Simulation summary

[PBEsol on HSE06 geometries] 4H-SiC (space group P63mc), Be on Si's site next to interstitial H, 4H polytype, charge 0, spin 1/2, on the quasi-cubic site of Si, about C1 symmetry, nucleus: Si with 4 C at 1.86 to 1.90 Å, 1.86 Å from the atom with the most spin: net spin on the atom (in its Voronoi cell) = 0.003 electrons
[HSE] m-HfO2, S_O-Ta_Hf complex, charge -1, spin 1, on the O site with 3 Hf at a mean 2.08 Å, about C1 symmetry, nucleus: Hf with 6 O at 2.03 to 2.26 Å and 1 S at 2.53 Å, 3.49 Å from the atom with the most spin: net spin on the atom (in its Voronoi cell) = 0.014 electrons, net s spin on the atom (in its PAW sphere) = 0.001 electrons, net d spin on the atom (in its PAW sphere) = 0.010 electrons
[HSE] HfZrO4 (space group Pc, no. 7), F_O-F_O complex, polar orthorhombic phase, Hf and Zr in alternate (001) planes, charge +1, spin 1/2, on the O site with 1 Hf and 2 Zr at a mean 2.11 Å and the O site with 2 Hf and 1 Zr at a mean 2.11 Å, about C1 symmetry, nucleus: Zr with 5 O at 2.13 to 2.22 Å and 2 F at 2.18 to 2.33 Å, with the most spin (remark: this charge is never the stable one): net spin on the atom (in its Voronoi cell) = 0.535 electrons, net s spin on the atom (in its PAW sphere) = 0.045 electrons, net p spin on the atom (in its PAW sphere) = 0.001 electrons, net d spin on the atom (in its PAW sphere) = 0.404 electrons, net f spin on the atom (in its PAW sphere) = 0.001 electrons
[DD-PBE0 on HSE06 geometries] diamond-cubic Ge, point defect Hg_Ge, at the measured lattice, charge -1, spin 1/2, about Cs symmetry, nucleus: Ge with 3 Ge at 2.42 to 2.44 Å and 1 Hg at 2.59 Å, with the most spin (remark: probably depends on the cell's size; sensitive to the k-mesh): net spin on the atom (in its Voronoi cell) = 0.159 electrons
[HSE] zinc-blende SiGe (space group F-43m), Mn on Si's site, an ordered alloy, charge +1, spin 1, about Td symmetry, nucleus: Si with 4 Ge at 2.40 Å, 7.86 Å from the atom with the most spin, mean of 12 alike (remark: may be spin-contaminated): net spin on the atom (in its Voronoi cell) = -0.013 electrons, net p spin on the atom (in its PAW sphere) = -0.005 electrons, net d spin on the atom (in its PAW sphere) = -0.001 electrons
[r²SCAN on HSE06 geometries] β-Si3N4, point defect Se_N, charge -2, spin 1/2, on the N site with 3 Si at a mean 1.74 Å, about C1 symmetry, nucleus: Se with 3 Si at 2.33 to 2.75 Å, part of the defect, 2.33 Å from the atom with the most spin (remark: this charge is never the stable one): net spin on the atom (in its Voronoi cell) = 0.134 electrons
[PBEsol on HSE06 geometries] diamond cubic Si (space group Fd-3m), Ga on Si's site next to interstitial Ni, charge 0, spin 1/2, about Cs symmetry, nucleus: Si with 4 Si at 2.34 to 2.36 Å, 4.51 Å from the atom with the most spin, mean of 2 alike: net spin on the atom (in its Voronoi cell) = 0.019 electrons
[HSE] monoclinic ZrO2, Ga_Zr-Hf_Zr complex, charge 0, spin 1/2, about C1 symmetry, nucleus: Zr with 7 O at 2.03 to 2.28 Å, 2.28 Å from the atom with the most spin (remark: a lower, rearranged state exists): net spin on the atom (in its Voronoi cell) = -0.011 electrons, net s spin on the atom (in its PAW sphere) = -0.002 electrons, net p spin on the atom (in its PAW sphere) = -0.001 electrons, net d spin on the atom (in its PAW sphere) = -0.008 electrons
[DD-PBE0 on HSE06 geometries] wurtzite AlN (space group P6_3mc, no. 186), S_N-Zr_Al complex, charge +1, spin 1/2, about Cs symmetry, nucleus: Al with 4 N at 1.86 to 1.90 Å, 3.23 Å from the atom with the most spin, mean of 2 alike: net spin on the atom (in its Voronoi cell) = 0.006 electrons
[PBEsol on HSE06 geometries] rutile SnO2 (space group P42/mnm), Sb on Sn's site next to Zn on Sn's site, charge 0, spin 1/2, about Cs symmetry, nucleus: Sn with 6 O at 1.99 to 2.16 Å, 2.16 Å from the atom with the most spin: net spin on the atom (in its Voronoi cell) = -0.006 electrons
[HSE] zinc-blende GaP, point defect Hg_Ga, charge 0, spin 1/2, about Cs symmetry, nucleus: P with 4 Ga at 2.35 to 2.37 Å, 3.76 Å from the atom with the most spin (remark: probably depends on the cell's size; sensitive to the k-mesh): net spin on the atom (in its Voronoi cell) = 0.030 electrons, net s spin on the atom (in its PAW sphere) = 0.001 electrons, net p spin on the atom (in its PAW sphere) = 0.020 electrons
[HSE] hexagonal La2O3, F_O-Va_O complex, charge -2, spin 3/2, on the O site with 6 La at a mean 2.73 Å and the O site with 4 La at a mean 2.39 Å, about Cs symmetry, nucleus: F with 6 La at 2.64 to 2.96 Å and 1 O at 2.97 Å, part of the defect, 2.91 Å from the atom with the most spin (remark: the ground state is unsure): net spin on the atom (in its Voronoi cell) = 0.079 electrons, net s spin on the atom (in its PAW sphere) = 0.001 electrons, net p spin on the atom (in its PAW sphere) = 0.004 electrons